Computed values

beta-Ga2O3, Mn_i by hybrid DFT (HSE06) → nearest-neighbour Mn–O distance, charge state +4 1.82 Å, nearest-neighbour Mn–O distance, charge state +2 1.91 Å, nearest-neighbour Mn–O distance, charge state +1 1.92 Å
ZnInGaO4 [R3m, no. 160], Mn_In by DD-RSH-CAM (remark: this charge state isn't settled) → nearest-neighbour Mn–O distance, charge state -1 2.22 Å, Mn off-site displacement, q = -1 0.01 Å